DFT-r2SCAN run on Ru8GeSi7 (P4/mmm), neutral Si vacancy (V_Si) (site 1 of 5), 32-atom cell, from the pure elements finished: defect formation energy = 1.18 eV
MS1 run on SnGe (P-6m2), neutral interstitial Cu atom (Cu_i), 36-atom cell, Ge-rich (remark: doubtful: it includes the strain energy of another functional's geometry) finished: defect formation energy = 1.15 eV
AM05 run on ZrTiSn (P31m), neutral Ti on the Zr site (Ti_Zr), 27-atom cell, from the pure elements (remark: doubtful: it includes the strain energy of another functional's geometry) finished: defect formation energy = 0.77 eV
DFT-PBEsol run on InGaPAs (Pm), neutral Ga vacancy (V_Ga) (site 3 of 3), 24-atom cell, from the pure elements (remark: doubtful) finished: defect formation energy = 3.63 eV
PET-OMat-S (machine-learned potential) run on ScIn3S6 (P21/m), neutral In vacancy (V_In) (site 2 of 3), 40-atom cell, from the pure elements finished: defect formation energy = 2.37 eV
SOGGA run on Y3Cu2Ga7 (R-3m), neutral interstitial B atom (B_i), 48-atom cell, from the pure elements (remark: doubtful: it includes the strain energy of another functional's geometry) finished: defect formation energy = 1.95 eV
optPBE-vdW run on Y2CuAl7 (P4mm), neutral Al vacancy (V_Al) (site 2 of 5), 30-atom cell, from the pure elements (remark: doubtful: it includes the strain energy of another functional's geometry) finished: defect formation energy = 0.14 eV
HSE06+D3(BJ) run on In7GaSe5S3 (P3m1), neutral S vacancy (V_S) (site 3 of 3), 48-atom cell, from the pure elements (remark: doubtful: it includes the strain energy of another functional's geometry) finished: defect formation energy = 3.10 eV
TM run on Pd12Sn3Bi (P4/mmm), neutral Pd interstitial, 32-atom cell, from the pure elements (remark: doubtful: it includes the strain energy of another functional's geometry) finished: defect formation energy = 4.10 eV
DFT-r2SCAN run on PdAg2GaF6 (P-1), neutral interstitial He atom (He_i), 30-atom cell, from the pure elements finished: defect formation energy = 0.68 eV
r2SCAN+rVV10 run on Co4PtAl5 (P4/mmm), neutral Co on the Al site (Co_Al) (site 3 of 3), 40-atom cell, from the pure elements finished: defect formation energy = 1.38 eV
SevenNet-0 (machine-learned potential) run on Hf4ZrS10 (P-3m1), neutral S vacancy (site 2 of 5), 60-atom cell, from the pure elements (remark: doubtful: it includes the strain energy of another functional's geometry) finished: defect formation energy = 2.89 eV
DFT-PBEsol run on La6YSe8 (I4/mmm), neutral La vacancy (V_La), 30-atom cell, from the pure elements finished: defect formation energy = 2.54 eV
DFT-r2SCAN run on MnFe2Rh9 (P4/mmm), neutral Fe vacancy (V_Fe), 48-atom cell, from the pure elements (remark: not the ground state) finished: defect formation energy = 2.39 eV
DFT (LDA) run on CdZnSSe (R3m), neutral Zn vacancy (site 2 of 4), 48-atom cell, from the pure elements (remark: doubtful: it includes the strain energy of another functional's geometry) finished: defect formation energy = 3.79 eV
DFT-r2SCAN run on TiWN2 (P3m1), neutral N vacancy (V_N) (next to 4 W), 32-atom cell, from the pure elements finished: defect formation energy = 1.34 eV
DFT-r2SCAN run on Ti3PtC2 (P63/mmc), neutral Ti vacancy (V_Ti) (3-fold site), 48-atom cell, from the pure elements finished: defect formation energy = 4.90 eV
LAK run on Ru3PtAl4 (R-3m), neutral Ru on the Al site (Ru_Al) (8-fold site), 32-atom cell, from the pure elements (remark: doubtful: it includes the strain energy of another functional's geometry) finished: defect formation energy = 3.37 eV
DFT (LDA) run on HfZr2PtTe8 (P3m1), neutral Te vacancy (site 3 of 8), 36-atom cell, from the pure elements (remark: doubtful: it includes the strain energy of another functional's geometry) finished: defect formation energy = 2.54 eV
r2SCAN+SOC run on Sc4IrAl3 (Pmmm), neutral Sc-on-Ir antisite, 32-atom cell, from the pure elements finished: defect formation energy = 3.09 eV
SevenNet-l3i5 (machine-learned potential) run on ScNi2P2 (I4/mmm), neutral Sc-on-Ni antisite, 25-atom cell, from the pure elements finished: defect formation energy = 0.67 eV
DFT-HSE06 run on MgMoPd6 (P4/mmm), neutral Mo on the Pd site (Mo_Pd) (next to 2 Mg, 2 Mo and 8 Pd), 32-atom cell, from the pure elements (remark: doubtful: it includes the strain energy of another functional's geometry) finished: defect formation energy = 0.97 eV
N12 run on MgLaCu (P-62m), neutral Cu vacancy (V_Cu) (9-fold site), 27-atom cell, from the pure elements (remark: doubtful: it includes the strain energy of another functional's geometry) finished: defect formation energy = 0.68 eV
DFT-HSE06 run on La2Ir2Pt2P3 (I-4m2), neutral Pt vacancy (V_Pt), 36-atom cell, from the pure elements (remark: doubtful: it includes the strain energy of another functional's geometry) finished: defect formation energy = 2.05 eV